Simulation summary

Ca2 Cl6 Pb1 [P-31m, No. 162] (+1.5% biaxial strain in the (0001) plane) was studied in PET-OMAD-S+D3(BJ) (machine-learned potential), where its energy relative to the unstrained cell equals 1.624 meV/atom and its mean in-plane stress, positive in tension equals 0.644 GPa.